Relaxed structures from a DFT study of these cases:
- an O vacancy with added N near the interface of amorphous HfO2 on monolayer MoS2
- an O vacancy near the interface of amorphous HfO2 on monolayer MoS2

They can include metastable forms and reference structures, such as a clean host or a free molecule. Learned potentials proposed many of the starting structures, and made any amorphous part.

A periodic cell (H8Hf46Mo16NO95S32, charge -1), relaxed in r2SCAN+rVV10:
198
Lattice="12.6898 0 0 0 10.9897 0 0 0 19.6023" pbc="T T T"
S 11.192 6.965 1.534
S 9.582 9.763 1.535
S 7.949 1.51 1.568
S 11.228 1.483 1.636
S 6.353 4.244 1.623
S 9.599 4.213 1.572
S 1.67 7.009 1.627
S 7.951 6.99 1.556
S 0.106 9.814 1.607
S 6.367 9.781 1.619
S 1.69 1.528 1.657
S 4.754 1.515 1.708
S 0.126 4.202 1.662
S 3.193 4.234 1.742
S 4.779 7.04 1.671
S 3.233 9.822 1.685
Mo 9.548 0.584 3.111
Mo 7.987 3.342 3.131
Mo 9.567 6.076 3.086
Mo 7.983 8.831 3.104
Mo 11.166 8.817 3.074
Mo 0.151 0.636 3.22
Mo 6.416 0.598 3.189
Mo 4.824 3.349 3.247
Mo 11.165 3.327 3.172
Mo 0.072 6.09 3.155
Mo 3.226 6.119 3.235
Mo 6.399 6.092 3.163
Mo 1.645 8.839 3.181
Mo 4.831 8.859 3.214
Mo 3.158 0.653 3.315
Mo 1.651 3.241 3.319
S 11.122 6.999 4.624
S 9.595 9.711 4.605
S 8.012 1.526 4.706
S 11.107 1.482 4.722
S 6.452 4.275 4.733
S 9.566 4.272 4.685
S 8.013 7.011 4.671
S 0.041 9.72 4.694
S 6.448 9.749 4.737
S 4.859 1.514 4.801
S 0.01 4.277 4.759
S 3.255 4.288 4.83
S 1.613 7.017 4.751
S 4.851 7.021 4.757
S 3.213 9.727 4.785
S 1.738 1.554 5.123
N 2.141 1.756 6.742
H 8.887 10.077 6.662
H 11.26 7.36 6.859
H 8.882 3.381 7.126
O 9.017 10.743 7.348
O 11.792 10.664 7.308
H 6.243 5.396 7.37
O 12.065 7.45 7.388
Hf 10.578 1.177 7.493
O 11.876 2.613 7.455
O 6.587 6.288 7.541
O 3.524 6.635 7.499
O 1.472 4.713 7.563
O 5.245 3.844 7.701
O 4.192 9.731 7.825
O 8.813 2.807 7.91
O 1.8 9.682 7.942
Hf 3.512 4.744 8.086
Hf 2.981 0.415 8.214
O 5.025 1.052 8.209
Hf 0.945 2.8 8.241
O 10.928 4.96 8.39
Hf 12.547 9.241 8.377
O 7.429 8.956 8.472
Hf 6.467 2.565 8.616
Hf 0.008 5.777 8.554
Hf 3.158 8.139 8.649
Hf 5.859 10.198 8.829
O 1.208 7.431 9.073
O 7.367 0.661 9.216
O 1.02 1.074 9.219
Hf 7.066 7.035 9.248
O 2.899 3.111 9.328
O 10.321 0.707 9.405
O 8.976 6.384 9.413
O 10.583 8.812 9.387
Hf 8.987 10.031 9.383
O 7.332 4.364 9.534
Hf 9.472 4.362 9.603
O 5.149 8.006 9.576
O 0.618 4.177 9.955
O 3.518 5.539 9.985
O 3.064 0.049 10.233
O 0.332 9.643 10.32
O 12.059 6.491 10.414
O 5.811 2.509 10.484
O 11.029 3.172 10.558
O 2.94 8.185 10.808
O 8.326 8.512 10.827
O 5.694 10.534 10.765
Hf 10.085 7.317 10.916
O 8.448 2.63 10.98
Hf 1.062 0.448 11.129
O 6.405 6.208 11.075
Hf 2.644 3.969 11.214
Hf 0.765 7.858 11.166
Hf 10.204 1.542 11.285
Hf 4.476 6.787 11.33
O 8.756 10.909 11.286
Hf 6.987 1.051 11.398
O 10.124 5.302 11.378
Hf 6.684 4.148 11.51
Hf 12.064 4.654 11.623
Hf 3.924 10.072 11.788
O 1.385 5.506 11.901
O 1.672 2.256 11.987
O 11.941 0.717 12.146
O 4.677 4.427 12.096
O 11.52 8.219 12.099
O 5.151 8.511 12.418
O 1.964 10.212 12.449
Hf 8.142 9.281 12.738
O 4.415 0.498 13.023
O 6.682 2.44 12.991
O 8.05 4.659 12.993
O 9.16 7.37 12.963
O 1.363 7.87 13.034
O 3.627 6.561 13.217
O 7.039 10.885 13.165
O 9.694 1.672 13.264
O 12.209 3.542 13.314
O 2.638 4.009 13.546
O 9.845 9.806 13.488
O 12.067 6.111 13.614
Hf 1.657 6.048 13.972
Hf 10.941 7.921 14.038
Hf 11.074 0.338 14.109
Hf 1.224 2.569 14.081
Hf 8.407 2.998 14.24
O 5.896 5.948 14.156
Hf 4.958 7.785 14.312
Hf 5.753 0.851 14.416
Hf 4.479 4.483 14.37
Hf 7.941 6.261 14.364
O 7.096 8.303 14.378
Hf 1.495 9.433 14.358
O 12.143 9.567 14.521
O 1.6 0.521 14.615
O 3.446 9.076 14.814
O 4.655 2.503 15.042
O 9.882 6.152 15.106
Hf 11.444 4.754 15.152
O 12.336 1.742 15.297
O 0.811 4.525 15.275
O 10.066 3.247 15.415
O 1.259 7.506 15.366
O 7.405 1.762 15.484
O 7.705 4.509 15.475
O 3.247 5.694 15.486
O 5.601 10.241 15.624
O 10.075 0.51 15.777
O 9.818 8.69 15.853
O 2.158 2.584 16.045
O 5.125 7.756 16.347
O 11.873 6.529 16.381
O 5.178 4.481 16.538
O 7.74 6.905 16.453
Hf 6.972 8.862 16.606
O 1.535 9.658 16.613
Hf 1.181 0.704 16.67
Hf 3.784 9.486 16.83
Hf 11.121 2.06 17.005
Hf 4.129 2.467 17.029
O 11.721 4.062 17.123
Hf 10.058 7.097 17.089
O 7.97 10.505 17.12
O 3.245 0.516 17.223
Hf 0.714 7.709 17.232
Hf 1.119 3.965 17.253
Hf 7.09 5.041 17.305
Hf 10.157 10.167 17.343
O 11.974 0.099 17.355
Hf 3.686 5.955 17.43
Hf 7.644 1.53 17.456
O 5.695 1.565 17.83
O 1.5 5.9 17.829
O 2.943 7.886 17.77
O 11.494 8.45 17.902
O 0.444 2.189 17.956
O 3.132 3.968 18.019
O 7.747 3.408 18.087
O 5.533 9.406 18.13
O 9.651 1.238 18.155
O 9.052 5.648 18.206
O 8.835 8.501 18.239
O 5.543 5.995 18.502
H 5.725 10.234 18.593
H 9.424 4.899 18.689
H 5.652 6.618 19.235
H 8.712 8.305 19.176

A periodic cell (H8Hf46Mo16NO95S32, net moment 1 μB), relaxed in r2SCAN+rVV10:
198
Lattice="12.6898 0 0 0 10.9897 0 0 0 19.6023" pbc="T T T"
S 8.008 1.533 1.591
S 9.653 4.239 1.589
S 6.416 4.275 1.641
S 8.007 7.018 1.575
S 11.248 6.997 1.555
S 0.168 9.836 1.64
S 6.42 9.804 1.636
S 9.641 9.786 1.555
S 11.286 1.509 1.663
S 1.741 1.558 1.741
S 4.826 1.55 1.713
S 0.168 4.235 1.675
S 3.269 4.273 1.745
S 1.726 7.029 1.652
S 4.836 7.063 1.693
S 3.288 9.832 1.7
Mo 9.607 0.608 3.131
Mo 8.044 3.367 3.15
Mo 9.622 6.103 3.103
Mo 11.228 8.845 3.101
Mo 8.04 8.857 3.125
Mo 6.463 0.629 3.207
Mo 11.219 3.357 3.194
Mo 0.12 6.106 3.175
Mo 6.457 6.12 3.185
Mo 1.705 8.859 3.21
Mo 4.878 8.883 3.234
Mo 0.182 0.641 3.28
Mo 3.272 0.653 3.327
Mo 1.714 3.339 3.332
Mo 4.884 3.378 3.264
Mo 3.286 6.133 3.259
S 11.174 7.022 4.642
S 9.651 9.736 4.629
S 11.146 1.515 4.744
S 8.065 1.55 4.72
S 9.618 4.302 4.705
S 8.07 7.038 4.693
S 0.099 9.724 4.734
S 4.925 1.547 4.824
S 0.058 4.309 4.78
S 6.511 4.302 4.753
S 1.667 7.034 4.777
S 4.908 7.045 4.78
S 3.275 9.748 4.806
S 6.502 9.775 4.755
S 3.321 4.317 4.853
S 1.786 1.58 5.063
N 2.076 1.719 6.654
H 8.864 10.076 6.676
H 11.106 7.358 7.022
H 8.875 3.381 7.131
O 11.756 10.66 7.286
O 8.987 10.754 7.35
H 6.233 5.391 7.378
O 11.991 7.452 7.398
Hf 10.552 1.178 7.518
O 11.853 2.616 7.454
O 1.461 4.707 7.541
O 6.58 6.286 7.532
O 3.51 6.635 7.493
O 5.224 3.843 7.69
O 4.167 9.737 7.817
O 8.802 2.798 7.906
O 1.776 9.685 7.916
Hf 3.497 4.745 8.093
Hf 2.958 0.413 8.209
O 4.995 1.053 8.194
Hf 0.908 2.821 8.267
O 10.898 4.972 8.368
Hf 12.519 9.244 8.364
Hf 12.675 5.778 8.545
O 7.409 8.956 8.467
Hf 6.446 2.563 8.617
Hf 3.134 8.144 8.636
Hf 5.838 10.198 8.824
O 1.181 7.439 9.042
O 7.34 0.662 9.212
O 1.005 1.063 9.184
Hf 7.048 7.035 9.245
O 2.872 3.089 9.301
O 10.312 0.691 9.415
O 8.956 6.383 9.41
O 10.56 8.809 9.379
Hf 8.963 10.025 9.388
O 7.316 4.355 9.526
Hf 9.456 4.363 9.595
O 5.128 8.007 9.563
O 0.557 4.165 9.905
O 3.507 5.515 9.989
O 3.042 0.036 10.213
O 0.305 9.646 10.301
O 12.053 6.484 10.409
O 5.784 2.506 10.48
O 10.999 3.163 10.549
O 2.914 8.178 10.786
O 8.306 8.506 10.825
O 5.669 10.53 10.757
Hf 10.069 7.312 10.915
O 8.421 2.623 10.983
Hf 1.038 0.446 11.112
O 6.379 6.199 11.065
Hf 0.743 7.867 11.15
Hf 2.681 3.944 11.241
Hf 10.178 1.538 11.293
Hf 4.455 6.796 11.316
O 8.732 10.906 11.284
Hf 6.96 1.046 11.399
O 10.113 5.297 11.368
Hf 6.674 4.141 11.508
Hf 12.051 4.638 11.615
Hf 3.905 10.073 11.786
O 1.383 5.448 11.887
O 1.659 2.247 11.967
O 11.925 0.711 12.139
O 4.664 4.394 12.097
O 11.505 8.216 12.09
O 5.122 8.508 12.41
O 1.934 10.202 12.427
Hf 8.128 9.273 12.738
O 4.396 0.503 13.011
O 6.663 2.433 12.991
O 8.039 4.651 12.989
O 9.147 7.362 12.958
O 1.35 7.849 13.012
O 3.612 6.545 13.199
O 7.016 10.873 13.159
O 9.677 1.66 13.267
O 12.19 3.52 13.303
O 2.638 3.979 13.544
O 9.832 9.795 13.485
O 12.054 6.092 13.59
Hf 1.647 6.029 13.956
Hf 10.929 7.905 14.033
Hf 11.061 0.324 14.107
Hf 1.209 2.551 14.074
O 5.881 5.932 14.149
Hf 8.391 2.99 14.239
Hf 4.939 7.767 14.303
Hf 1.48 9.416 14.342
Hf 5.736 0.84 14.413
Hf 4.473 4.462 14.377
Hf 7.925 6.252 14.359
O 7.075 8.291 14.37
O 12.13 9.551 14.516
O 1.584 0.506 14.603
O 3.434 9.07 14.796
O 4.645 2.486 15.053
Hf 11.43 4.74 15.136
O 9.866 6.136 15.097
O 12.324 1.73 15.295
O 0.798 4.508 15.258
O 1.256 7.49 15.346
O 10.05 3.236 15.414
O 7.388 1.749 15.479
O 7.686 4.5 15.473
O 3.236 5.678 15.475
O 5.583 10.235 15.624
O 10.063 0.499 15.775
O 9.805 8.678 15.848
O 2.145 2.567 16.038
O 11.86 6.528 16.348
O 5.107 7.745 16.338
O 5.163 4.471 16.543
O 7.725 6.899 16.451
Hf 6.954 8.855 16.596
O 1.523 9.643 16.597
Hf 1.165 0.69 16.661
Hf 3.766 9.473 16.818
Hf 11.107 2.051 17
Hf 4.114 2.447 17.035
O 11.709 4.056 17.113
Hf 10.047 7.084 17.078
O 7.957 10.492 17.121
O 3.227 0.501 17.227
Hf 1.105 3.951 17.239
Hf 0.701 7.696 17.211
Hf 7.075 5.033 17.301
Hf 10.146 10.154 17.337
O 11.961 0.087 17.354
Hf 7.633 1.52 17.447
Hf 3.67 5.941 17.422
O 5.684 1.548 17.838
O 1.484 5.887 17.819
O 2.929 7.874 17.765
O 11.489 8.43 17.897
O 0.431 2.179 17.954
O 3.115 3.953 18.02
O 7.729 3.399 18.088
O 5.517 9.397 18.128
O 9.638 1.229 18.156
O 9.04 5.64 18.207
O 8.837 8.492 18.243
O 5.524 5.994 18.506
H 5.709 10.246 18.554
H 9.417 4.871 18.653
H 5.649 6.68 19.175
H 8.721 8.279 19.176

A periodic cell (H8Hf46Mo16NO95S32, charge +1), relaxed in r2SCAN+rVV10:
198
Lattice="12.6898 0 0 0 10.9897 0 0 0 19.6023" pbc="T T T"
S 7.785 1.499 1.508
S 11.009 1.504 1.529
S 6.2 4.238 1.543
S 9.406 4.216 1.513
S 12.6 4.224 1.533
S 1.49 6.988 1.527
S 7.784 6.983 1.496
S 10.998 6.967 1.47
S 3.074 9.761 1.542
S 6.209 9.76 1.548
S 9.408 9.762 1.485
S 12.612 9.76 1.487
S 1.487 1.506 1.567
S 4.623 1.512 1.567
S 3.055 4.245 1.595
S 4.616 7.011 1.575
Mo 9.391 0.588 3.05
Mo 9.39 6.072 3.033
Mo 7.813 8.82 3.048
Mo 11.011 8.817 3.009
Mo 3.055 0.585 3.128
Mo 6.223 0.589 3.106
Mo 12.581 0.573 3.096
Mo 1.47 3.328 3.139
Mo 4.643 3.333 3.138
Mo 7.81 3.329 3.071
Mo 10.992 3.334 3.089
Mo 3.054 6.085 3.128
Mo 6.224 6.079 3.091
Mo 12.579 6.071 3.063
Mo 1.479 8.824 3.072
Mo 4.645 8.835 3.116
S 7.822 1.504 4.635
S 10.951 1.486 4.625
S 9.393 4.262 4.623
S 7.83 7 4.613
S 10.962 6.989 4.564
S 9.425 9.71 4.551
S 12.574 9.71 4.597
S 1.454 1.483 4.688
S 4.647 1.495 4.688
S 3.06 4.262 4.709
S 6.254 4.256 4.656
S 12.556 4.267 4.657
S 1.45 7.001 4.65
S 4.659 7 4.672
S 3.046 9.727 4.665
S 6.257 9.736 4.657
H 11.269 7.974 6.713
H 8.934 10.026 6.689
H 8.892 3.433 7.146
O 12.081 7.853 7.219
O 11.777 10.705 7.178
O 11.917 2.564 7.379
H 6.21 5.407 7.398
O 9.024 10.717 7.354
Hf 10.568 1.183 7.49
O 6.667 6.263 7.502
N 2.571 2.573 7.643
O 3.445 6.556 7.594
O 5.276 3.898 7.79
O 8.815 2.817 7.896
O 4.259 9.801 7.855
O 1.887 9.887 7.896
O 1.257 4.867 8.019
Hf 3.449 4.625 8.129
O 5.142 1.093 8.21
Hf 12.502 6.155 8.35
Hf 3.085 0.588 8.36
O 10.984 4.938 8.372
O 7.496 8.907 8.518
Hf 12.682 9.543 8.469
Hf 6.545 2.606 8.645
Hf 0.693 2.918 8.623
Hf 3.171 8.211 8.582
Hf 5.96 10.209 8.809
O 1.139 7.685 8.977
O 7.455 0.664 9.237
O 2.932 2.734 9.156
Hf 7.103 6.954 9.249
O 0.881 0.986 9.25
O 10.422 0.668 9.398
O 9.055 6.384 9.418
O 10.677 8.799 9.438
Hf 9.063 9.992 9.408
O 5.168 7.921 9.525
O 7.393 4.412 9.573
Hf 9.52 4.359 9.649
O 3.588 5.227 10.118
O 3.122 0.11 10.294
O 12.19 6.4 10.349
O 5.898 2.504 10.512
O 11.132 3.167 10.477
O 0.875 3.708 10.52
O 0.404 9.684 10.47
O 2.954 8.143 10.704
O 5.763 10.505 10.744
Hf 10.138 7.3 10.941
O 8.406 8.492 10.866
O 8.551 2.643 10.953
O 6.396 6.176 11.101
Hf 1.146 0.486 11.217
Hf 0.82 7.84 11.164
Hf 10.289 1.548 11.274
Hf 4.48 6.808 11.254
O 8.853 10.907 11.292
Hf 7.066 1.024 11.401
O 10.212 5.282 11.394
Hf 2.696 3.95 11.559
Hf 6.743 4.129 11.579
Hf 12.162 4.635 11.716
Hf 4.016 10.12 11.845
O 1.448 5.552 11.982
O 11.608 8.128 12.102
O 12.031 0.776 12.187
O 1.972 2.102 12.256
O 4.812 4.237 12.314
O 5.144 8.491 12.413
O 2.081 10.223 12.505
Hf 8.236 9.269 12.764
O 4.565 0.559 12.996
O 6.844 2.4 13.009
O 8.136 4.659 13.022
O 9.251 7.359 12.997
O 1.45 7.887 13.039
O 3.703 6.503 13.165
O 7.117 10.852 13.167
O 9.782 1.685 13.257
O 12.331 3.516 13.372
O 9.949 9.798 13.488
O 2.672 4.063 13.659
O 12.156 6.094 13.676
Hf 1.726 6.085 14.035
Hf 11.141 0.347 14.129
Hf 11.028 7.915 14.063
Hf 1.325 2.516 14.206
O 5.985 5.925 14.224
Hf 8.513 3 14.268
Hf 4.998 7.726 14.305
Hf 5.873 0.869 14.438
Hf 4.581 4.47 14.441
Hf 8.026 6.261 14.394
O 7.149 8.293 14.367
Hf 1.575 9.436 14.393
O 12.225 9.58 14.515
O 1.719 0.494 14.723
O 3.525 9.055 14.839
O 4.729 2.481 15.097
O 9.976 6.153 15.142
Hf 11.538 4.753 15.225
O 12.428 1.704 15.359
O 10.173 3.231 15.449
O 0.9 4.539 15.37
O 1.288 7.529 15.402
O 7.497 1.774 15.516
O 7.807 4.506 15.509
O 3.373 5.794 15.502
O 5.676 10.286 15.653
O 10.155 0.508 15.805
O 9.919 8.689 15.866
O 2.238 2.569 16.132
O 5.218 7.782 16.346
O 11.955 6.498 16.466
O 7.823 6.915 16.465
O 5.258 4.467 16.595
Hf 7.043 8.873 16.58
O 1.614 9.637 16.679
Hf 1.261 0.674 16.762
Hf 3.87 9.476 16.85
Hf 11.201 2.046 17.05
Hf 4.215 2.439 17.089
Hf 10.134 7.093 17.115
O 8.049 10.508 17.138
O 11.793 4.04 17.197
O 3.324 0.5 17.311
Hf 1.192 3.959 17.33
Hf 7.173 5.045 17.32
Hf 0.787 7.703 17.287
O 12.04 0.088 17.424
Hf 10.225 10.158 17.36
Hf 7.725 1.532 17.488
Hf 3.772 5.955 17.463
O 3.044 7.879 17.813
O 5.783 1.545 17.901
O 1.594 5.896 17.889
O 11.571 8.446 17.947
O 0.521 2.175 18.035
O 7.808 3.414 18.132
O 3.226 3.964 18.065
O 5.628 9.406 18.141
O 9.717 1.238 18.196
O 9.132 5.644 18.229
O 8.911 8.496 18.247
O 5.648 6.074 18.509
H 5.82 10.271 18.534
H 9.511 4.854 18.633
H 5.807 6.89 19
H 8.773 8.303 19.181

A periodic cell (H8Hf46Mo16NO95S32, charge +1), relaxed in r2SCAN+rVV10:
198
Lattice="12.6898 0 0 0 10.9897 0 0 0 19.6023" pbc="T T T"
S 8.08 1.546 1.609
S 9.715 4.26 1.601
S 8.073 7.035 1.594
S 11.314 7.023 1.572
S 9.715 9.802 1.572
S 11.345 1.535 1.668
S 4.905 1.568 1.717
S 0.227 4.262 1.678
S 3.347 4.295 1.75
S 6.485 4.292 1.656
S 1.796 7.042 1.67
S 4.906 7.071 1.708
S 0.241 9.838 1.655
S 3.362 9.831 1.708
S 6.489 9.813 1.651
S 1.791 1.566 1.816
Mo 9.691 0.629 3.145
Mo 9.689 6.122 3.117
Mo 8.113 8.873 3.143
Mo 11.31 8.867 3.125
Mo 6.526 0.644 3.22
Mo 8.112 3.383 3.164
Mo 11.285 3.379 3.204
Mo 0.182 6.12 3.188
Mo 6.525 6.135 3.204
Mo 1.777 8.872 3.229
Mo 4.943 8.889 3.249
Mo 0.191 0.621 3.313
Mo 3.38 0.641 3.332
Mo 1.778 3.406 3.34
Mo 4.951 3.391 3.278
Mo 3.357 6.141 3.276
S 8.133 1.562 4.727
S 9.684 4.321 4.719
S 11.241 7.039 4.656
S 8.14 7.054 4.712
S 9.721 9.757 4.651
S 11.21 1.54 4.752
S 4.997 1.56 4.84
S 0.12 4.331 4.792
S 6.579 4.314 4.77
S 1.734 7.044 4.794
S 4.974 7.056 4.801
S 0.169 9.725 4.766
S 3.352 9.76 4.822
S 6.571 9.788 4.768
S 3.387 4.333 4.868
S 1.839 1.587 4.987
N 2.014 1.668 6.554
H 8.827 10.072 6.697
H 8.875 3.384 7.138
H 11.008 7.36 7.142
O 11.726 10.655 7.257
O 11.833 2.613 7.442
H 6.22 5.389 7.389
O 11.932 7.459 7.403
O 8.965 10.761 7.353
Hf 10.532 1.176 7.545
O 1.454 4.706 7.529
O 6.577 6.284 7.524
O 3.499 6.634 7.502
O 5.211 3.843 7.685
O 4.148 9.748 7.812
O 8.798 2.788 7.904
O 1.757 9.694 7.895
Hf 3.488 4.743 8.11
Hf 2.94 0.421 8.211
O 4.973 1.059 8.185
Hf 0.871 2.847 8.294
O 10.876 4.983 8.349
Hf 12.498 9.252 8.352
Hf 12.655 5.787 8.539
O 7.394 8.957 8.464
Hf 6.434 2.563 8.623
Hf 3.112 8.156 8.624
Hf 5.823 10.2 8.821
O 1.157 7.453 9.019
O 7.322 0.662 9.211
O 0.99 1.058 9.153
Hf 7.037 7.032 9.244
O 2.847 3.063 9.274
O 10.313 0.674 9.428
O 8.944 6.385 9.41
O 10.543 8.805 9.375
Hf 8.946 10.017 9.396
O 7.31 4.348 9.521
Hf 9.449 4.365 9.591
O 5.114 8.011 9.553
O 0.494 4.16 9.864
O 3.511 5.478 10.008
O 3.024 0.028 10.2
O 0.28 9.657 10.285
O 12.056 6.48 10.412
O 5.767 2.504 10.48
O 10.976 3.155 10.546
O 2.896 8.175 10.764
O 8.292 8.5 10.826
O 5.647 10.53 10.751
Hf 10.059 7.307 10.918
O 8.401 2.616 10.989
Hf 1.018 0.446 11.098
O 6.358 6.189 11.058
Hf 0.723 7.887 11.138
Hf 10.161 1.534 11.304
Hf 2.728 3.913 11.282
Hf 4.442 6.815 11.3
O 8.716 10.902 11.285
Hf 6.942 1.04 11.402
O 10.108 5.295 11.36
Hf 6.676 4.133 11.511
Hf 12.045 4.626 11.617
Hf 3.891 10.079 11.79
O 1.389 5.38 11.883
O 1.655 2.235 11.958
O 11.916 0.707 12.137
O 4.672 4.346 12.123
O 11.496 8.218 12.088
O 5.099 8.51 12.408
O 1.908 10.189 12.407
Hf 8.121 9.265 12.741
O 4.382 0.512 13.006
O 6.658 2.422 12.997
O 8.037 4.641 12.991
O 9.141 7.353 12.957
O 1.345 7.826 12.993
O 3.606 6.527 13.176
O 6.997 10.857 13.155
O 9.668 1.648 13.275
O 12.178 3.499 13.299
O 9.825 9.786 13.488
O 2.646 3.948 13.552
O 12.046 6.072 13.569
Hf 1.647 6.009 13.943
Hf 10.925 7.889 14.033
Hf 11.056 0.31 14.108
Hf 1.201 2.533 14.073
O 5.875 5.915 14.149
Hf 8.384 2.979 14.244
Hf 4.926 7.745 14.296
Hf 1.473 9.399 14.33
Hf 5.729 0.83 14.414
Hf 4.481 4.437 14.387
Hf 7.918 6.242 14.36
O 7.061 8.28 14.364
O 12.125 9.535 14.516
O 1.575 0.49 14.597
O 3.43 9.065 14.782
O 4.643 2.468 15.069
Hf 11.425 4.725 15.125
O 9.857 6.119 15.093
O 0.794 4.493 15.247
O 12.319 1.717 15.299
O 1.262 7.474 15.329
O 10.044 3.223 15.418
O 7.381 1.735 15.48
O 7.676 4.489 15.477
O 3.239 5.67 15.464
O 5.575 10.232 15.631
O 10.059 0.488 15.778
O 9.798 8.666 15.848
O 2.139 2.55 16.038
O 11.855 6.53 16.315
O 5.097 7.735 16.33
O 7.718 6.892 16.454
O 5.157 4.457 16.556
Hf 6.945 8.849 16.588
O 1.518 9.627 16.584
Hf 1.156 0.675 16.658
Hf 3.758 9.46 16.81
Hf 11.101 2.042 17
Hf 4.106 2.426 17.047
O 11.704 4.051 17.108
Hf 10.044 7.07 17.072
O 7.951 10.479 17.13
O 3.217 0.486 17.237
Hf 1.099 3.938 17.231
Hf 0.698 7.683 17.194
Hf 7.067 5.023 17.303
Hf 10.142 10.14 17.336
O 11.957 0.073 17.36
Hf 7.628 1.509 17.447
Hf 3.663 5.928 17.414
O 1.476 5.876 17.809
O 2.925 7.862 17.764
O 5.681 1.533 17.855
O 11.493 8.408 17.896
O 0.424 2.169 17.956
O 3.106 3.94 18.024
O 7.72 3.389 18.096
O 5.511 9.38 18.13
O 9.633 1.22 18.162
O 9.037 5.63 18.211
O 8.851 8.481 18.253
O 5.516 6.002 18.509
H 5.705 10.24 18.535
H 9.417 4.842 18.619
H 5.655 6.763 19.088
H 8.743 8.25 19.182
